We ran Ziman's formula (on r2SCAN's electron-phonon coupling, with PBEsol's spin-orbit correction) on Y3Pd7Au2 in P4/mmm, tetragonal (spin-orbit: if heavy) and found that its (1/ρ)(dρ/dT) of the phonon-limited resistivity at 300 K in r2SCAN with any SOC correction is 0.351 % per K. We ran Ziman's formula (on r2SCAN's electron-phonon coupling, with PBEsol's spin-orbit correction) on MgPd2Sn in Fm-3m, cubic (spin-orbit: if heavy) and found that its (1/ρ)(dρ/dT) of the phonon-limited resistivity at 300 K in r2SCAN with any SOC correction is 0.344 % per K. We ran Ziman's formula (on r2SCAN's electron-phonon coupling, with PBEsol's spin-orbit correction) on PtCuBe2 in Fm-3m, cubic (spin-orbit: if heavy) and found that its (1/ρ)(dρ/dT) of the phonon-limited resistivity at 300 K in r2SCAN with any SOC correction is 0.387 % per K. When ditantalum silicide in I4/mcm, tetragonal (spin-orbit: if heavy) is calculated with Ziman's formula (on r2SCAN's electron-phonon coupling, with PBEsol's spin-orbit correction), the (1/ρ)(dρ/dT) of the phonon-limited resistivity at 300 K in r2SCAN with any SOC correction is 0.363 % per K. We ran Ziman's formula (on r2SCAN's electron-phonon coupling, with PBEsol's spin-orbit correction) on ThRhPd2 in P4/mmm, tetragonal (spin-orbit: if heavy) and found that its (1/ρ)(dρ/dT) of the phonon-limited resistivity at 300 K in r2SCAN with any SOC correction is 0.348 % per K. When Sc8Sb7Te in Fm-3m, cubic (spin-orbit: if heavy) is calculated with Ziman's formula (on r2SCAN's electron-phonon coupling, with PBEsol's spin-orbit correction), the (1/ρ)(dρ/dT) of the phonon-limited resistivity at 300 K in r2SCAN with any SOC correction is 0.372 % per K. We ran Ziman's formula (on r2SCAN's electron-phonon coupling, with PBEsol's spin-orbit correction) on Sc2SbTe in P63/mmc, hexagonal (spin-orbit: if heavy) and found that its (1/ρ)(dρ/dT) of the phonon-limited resistivity at 300 K in r2SCAN with any SOC correction is 0.367 % per K. We ran Ziman's formula (on r2SCAN's electron-phonon coupling, with PBEsol's spin-orbit correction) on Sc2BiS in R-3m, rhombohedral and found that its (1/ρ)(dρ/dT) of the phonon-limited resistivity at 300 K in r2SCAN with any SOC correction is 0.367 % per K. When Ir3Zn2Al in P-3m1, trigonal (spin-orbit: if heavy) is calculated with Ziman's formula (on r2SCAN's electron-phonon coupling, with PBEsol's spin-orbit correction), the (1/ρ)(dρ/dT) of the phonon-limited resistivity at 300 K in r2SCAN with any SOC correction is 0.355 % per K. We ran Ziman's formula (on r2SCAN's electron-phonon coupling, with PBEsol's spin-orbit correction) on ScHfB4 in Immm, orthorhombic (spin-orbit: if heavy) and found that its (1/ρ)(dρ/dT) of the phonon-limited resistivity at 300 K in r2SCAN with any SOC correction is 0.535 % per K. We ran Ziman's formula (on r2SCAN's electron-phonon coupling, with PBEsol's spin-orbit correction) on V2WRe in Fm-3m, cubic (spin-orbit: if heavy) and found that its (1/ρ)(dρ/dT) of the phonon-limited resistivity at 300 K in r2SCAN with any SOC correction is 0.400 % per K. When La2ThH6 in I4/mmm, tetragonal is calculated with Ziman's formula (on r2SCAN's electron-phonon coupling, with PBEsol's spin-orbit correction), the (1/ρ)(dρ/dT) of the phonon-limited resistivity at 300 K in r2SCAN with any SOC correction is 0.399 % per K. We ran Ziman's formula (on r2SCAN's electron-phonon coupling, with PBEsol's spin-orbit correction) on Ag2CuSbTe4 in I-42m and found that its (1/ρ)(dρ/dT) of the phonon-limited resistivity at 300 K in r2SCAN with any SOC correction is 0.341 % per K. We ran Ziman's formula (on r2SCAN's electron-phonon coupling, with PBEsol's spin-orbit correction) on CaLaPt in P4/mmm and found that its (1/ρ)(dρ/dT) of the phonon-limited resistivity at 300 K in r2SCAN with any SOC correction is 0.343 % per K. When YSn2 in Cmcm (spin-orbit: if heavy) is calculated with Ziman's formula (on r2SCAN's electron-phonon coupling, with PBEsol's spin-orbit correction), the (1/ρ)(dρ/dT) of the phonon-limited resistivity at 300 K in r2SCAN with any SOC correction is 0.347 % per K. When TaW3 in Immm, orthorhombic is calculated with Ziman's formula (on r2SCAN's electron-phonon coupling, with PBEsol's spin-orbit correction), the (1/ρ)(dρ/dT) of the phonon-limited resistivity at 300 K in r2SCAN with any SOC correction is 0.368 % per K.